{"formula": "ZrMoN2", "sg": "#187", "case": "-0.75% biaxial strain in the (0001) plane", "xc": "DFT (LDA)", "calculated band gap [eV]": 0.00}